r2SCAN+rVV10 gives tetragonal In4AuPd (P4/mmm) a cell volume per atom of 22.3 Å3/atom.
rVV10 predicts that orthorhombic YAt3 (Cmcm) has a cell volume per atom of 40.1 Å3/atom.
HSE06 hybrid DFT gives tetragonal InAg2Ta (P4mm) a cell volume per atom of 18.4 Å3/atom.
DFT (PBEsol) gives cubic NbSi (Fm-3m) a cell volume per atom of 16.6 Å3/atom.
HSE06 hybrid DFT predicts that Ba2SrAs2 (P-3m1) (+0.75% biaxial strain in the (0001) plane) has a cell volume per atom of 36.8 Å3/atom.
DFT (PBEsol) predicts that cubic FeSi (Pm-3m) has a cell volume per atom of 10.2 Å3/atom.
MS-PBEl gives V2WO8 (Cm) a cell volume per atom of 13.8 Å3/atom.
Stillinger-Weber (force field) predicts that HgZnSe2 (Pna21) has a cell volume per atom of 25.3 Å3/atom.